Simulation summary

Crystal  Case  Method  Remark  Lower limit of log10(uptake rate on TaN(100) / uptake rate on SiO2) at 150 °C  Lower limit of log10(uptake rate on TaN(100) / uptake rate on SiO2) at 250 °C  Lower limit of log10(uptake rate on TaN(100) / uptake rate on SiO2) at 350 °C  log10(r_TaN(100)/r_SiO2) upper bound (150 °C)  log10(r_TaN(100)/r_SiO2) upper bound (250 °C)  log10(r_TaN(100)/r_SiO2) upper bound (350 °C)
bare cubic TaN(100), distorted versus amorphous SiO2 with 4.1 OH per nm²  initial uptake of Mo(C6H6)2 with no inhibitor, precursor at 10 Pa  transition-state theory on rev-vdW-DF2//r²SCAN+rVV10 (no better than guessing on published processes)  this method missed its lab check on sticking probabilities; first steps on ideal surfaces, not a film's selectivity; one patch of a glass that a learned potential made; the limits are for a further step that takes 1 s or no time; the slab has a lower form; this approach missed its lab check on selectivity; uptake on SiO2 may be too low; uptake on TaN(100) is rough  4.5  4.5  4.4  7.9  9.8  11.1